crystal  space group  functional  result
Rh3Tl2S2  R-3m  PBEsol+SOC  Drude plasma frequency 2.9 eV; vF,rms 0.28 ×10⁶ m/s; Fermi-level density of states g(EF) summed over spin 0.72 per eV per atom; electron-phonon coupling strength 0.76; electron-phonon coupling parameter for transport 0.79; phonon energy at which the cumulative transport electron-phonon coupling reaches half its total 11 meV
MoN (molybdenum mononitride)  P6₃/mmc  r2SCAN  Drude plasma frequency 6.8 eV; vF,rms 0.72 ×10⁶ m/s; Fermi-level density of states g(EF) summed over spin 0.34 per eV per atom; electron-phonon coupling strength 0.76; electron-phonon coupling parameter for transport 0.88; phonon energy at which the cumulative transport electron-phonon coupling reaches half its total 21 meV
AuCuBa₂  Pmc2₁  PBEsol+SOC  Drude plasma frequency 2.2 eV; vF,rms 0.31 ×10⁶ m/s; ω_log 7.3 meV; Allen–Dynes root-mean-square phonon frequency ω2 8.5 meV; product λ⟨ω²⟩ of electron-phonon coupling strength and mean-square phonon energy 23 meV²; phonon energy ħω where cumulative λ(ω) reaches λ/2 7.6 meV
HfScN₂  P4/mmm  PBEsol+SOC  a-axis plasma energy 6.9 eV; plasma frequency ωp along c 6.8 eV
La₄SiSe₂S  P2/m  r2SCAN  Drude plasma frequency 3.7 eV; vF,rms 0.60 ×10⁶ m/s; Fermi-level density of states g(EF) summed over spin 0.41 per eV per atom; electron-phonon coupling strength 0.27; electron-phonon coupling parameter for transport 0.32; phonon energy at which the cumulative transport electron-phonon coupling reaches half its total 14 meV
In₅Pd₂Sr  Immm  r2SCAN  Drude plasma frequency 4.8 eV; vF,rms 0.86 ×10⁶ m/s; Fermi-level density of states g(EF) summed over spin 0.28 per eV per atom; electron-phonon coupling strength 0.31; electron-phonon coupling parameter for transport 0.30; phonon energy at which the cumulative transport electron-phonon coupling reaches half its total 9.5 meV
Rh2Al5  P63/mmc  r2SCAN  Drude plasma frequency 2.5 eV; vF,rms 0.66 ×10⁶ m/s; ω_log 22 meV; Allen–Dynes root-mean-square phonon frequency ω2 26 meV; product λ⟨ω²⟩ of electron-phonon coupling strength and mean-square phonon energy 87 meV²; phonon energy ħω where cumulative λ(ω) reaches λ/2 22 meV
SrAuIn2Ge  I4mm  PBEsol+SOC  a-axis plasma energy 5.0 eV; plasma frequency ωp along c 2.8 eV